| Compound | Symmetry | Functional | Result |
|---|---|---|---|
| TiCrSb | Pnma | r²SCAN | dNN(Cr–Sb) 2.66 angstrom; dNN(Ti–Sb) 2.81 angstrom |
| Rb3Na2PuF9 | P-3m1, #164 | r²SCAN | dNN(Pu–F) 2.16 angstrom; dNN(Na–F) 2.20 angstrom; dNN(Rb–F) 2.69 angstrom |
| W6MoCr | P4/mmm, #123 | r²SCAN | dNN(W–Cr) 2.70 angstrom; dNN(W–W) 2.70 angstrom; dNN(W–Mo) 2.73 angstrom |
| La5Cu2Au | I4/mcm, #140 | r²SCAN | dNN(Cu–Cu) 2.49 angstrom; dNN(La–Cu) 3.00 angstrom; dNN(La–Au) 3.24 angstrom |
| Tl2UTe3O12 | R-3m, #166 | r²SCAN | dNN(Te–O) 1.93 angstrom; dNN(U–O) 2.14 angstrom; dNN(Tl–O) 3.09 angstrom |
| Ba4ONF2 | P2/m | r²SCAN | dNN(Ba–N) 2.70 angstrom; dNN(Ba–O) 2.74 angstrom; dNN(Ba–F) 2.85 angstrom |
| Li3IO4 | Pmn2_1, #31 | r²SCAN | dNN(I–O) 1.88 angstrom; dNN(Li–O) 1.93 angstrom |
| LaScMg2Ag4 | R-3m, #166 | r²SCAN | dNN(Sc–Ag) 2.76 angstrom; dNN(Mg–Ag) 2.90 angstrom; dNN(La–Ag) 3.18 angstrom |
| Li4Cu3AcF12 | Im-3 | r²SCAN | dNN(Cu–F) 1.97 angstrom; dNN(Li–F) 2.00 angstrom; dNN(Ac–F) 2.63 angstrom |
| Ag2SnV3S6 | P-62m | r²SCAN | dNN(V–S) 2.33 angstrom; dNN(Ag–S) 2.57 angstrom; dNN(Sn–S) 2.66 angstrom |
| Gd3Pt5 | P-62m | r²SCAN | dNN(Pt–Pt) 2.74 angstrom; dNN(Gd–Pt) 2.95 angstrom |
| Th6AsP2S3 | C2/m | r²SCAN | dNN(Th–S) 2.87 angstrom; dNN(Th–P) 2.89 angstrom; dNN(Th–As) 2.95 angstrom |
| TaMnRuGe | F-43m, #216 | r²SCAN | dNN(Mn–Ge) 2.61 angstrom; dNN(Ta–Mn) 2.61 angstrom; dNN(Ta–Ru) 2.61 angstrom |
| Sr3Pt2Au2Ge4 | Immm | r²SCAN | dNN(Ge–Ge) 2.47 angstrom; dNN(Pt–Ge) 2.51 angstrom; dNN(Au–Ge) 2.55 angstrom; dNN(Sr–Pt) 3.33 angstrom; dNN(Sr–Au) 3.34 angstrom |
| Be3Mn4Si3O12Te | P-43n, #218 | r²SCAN+U | dNN(Be–O) 1.63 angstrom; dNN(Si–O) 1.63 angstrom; dNN(Mn–O) 2.08 angstrom; dNN(Mn–Te) 2.75 angstrom |
| ordered Mg0.5Cd2.5AsCl3 | P-3m1, #164 | r²SCAN+rVV10 | dNN(Cd–As) 2.49 angstrom; dNN(Mg–Cl) 2.56 angstrom |
| AgB12H12 | P-1, #2 | r²SCAN+rVV10 | dNN(B–H) 1.18 angstrom; dNN(Ag–H) 1.85 angstrom |
| Ti5Si3C | P6_3/mcm, #193 | r²SCAN | dNN(Ti–C) 2.15 angstrom; dNN(Ti–Ti) 2.58 angstrom; dNN(Ti–Si) 2.60 angstrom |
| Mn3W(PO4)6 | R3, #146 | r²SCAN+U | dNN(P–O) 1.51 angstrom; dNN(Mn–O) 1.87 angstrom; dNN(W–O) 1.88 angstrom |
| Tm3Ni6Ga2 | Im-3m, #229 | r²SCAN | dNN(Ni–Ga) 2.43 angstrom; dNN(Tm–Ni) 2.71 angstrom |
| Cu2PtAl | I-4m2, #119 | r²SCAN | dNN(Cu–Al) 2.63 angstrom; dNN(Cu–Cu) 2.63 angstrom; dNN(Cu–Pt) 2.63 angstrom |
| AgGe2Te4 | P-42m | r²SCAN+rVV10 | dNN(Ge–Te) 2.69 angstrom; dNN(Ag–Te) 2.72 angstrom |
| HfTaSe | P4/nmm, #129 | r²SCAN+rVV10 | dNN(Hf–Se) 2.69 angstrom; dNN(Ta–Se) 2.84 angstrom |
| Ni2Mn3O8 | C2/m | r²SCAN+U | dNN(Mn–O) 1.85 angstrom; dNN(Ni–O) 1.95 angstrom |
| HfPdPt | I4mm, #107 | r²SCAN | dNN(Hf–Pt) 2.78 angstrom; dNN(Pd–Pt) 2.79 angstrom |
| DyAl | Pm-3m | r²SCAN | dNN(Dy–Al) 3.10 angstrom |
| YCu2Si2 | P4/nmm, #129 | r²SCAN | dNN(Cu–Si) 2.33 angstrom; dNN(Y–Si) 3.04 angstrom |
| Sr2(CN2)BrCl | Cm, #8 | r²SCAN | dNN(C–N) 1.23 angstrom; dNN(Sr–N) 2.62 angstrom; dNN(Sr–Cl) 3.05 angstrom; dNN(Sr–Br) 3.07 angstrom |
| AcRhSbO | P4/nmm | r²SCAN | dNN(Ac–O) 2.49 angstrom; dNN(Rh–Sb) 2.59 angstrom |
| C14H22N2Sn | Cmcm, #63 | r²SCAN+rVV10 | dNN(H–C) 1.08 angstrom; dNN(N–C) 1.38 angstrom; dNN(N–Sn) 2.10 angstrom |
| Y2Mn7B3 | P6/mmm | r²SCAN | dNN(Mn–B) 2.13 angstrom; dNN(Mn–Mn) 2.60 angstrom; dNN(Y–Mn) 2.99 angstrom |
| Rb3CeF6 | Fm-3m | r²SCAN+U | dNN(Ce–F) 2.28 angstrom; dNN(Rb–F) 2.63 angstrom |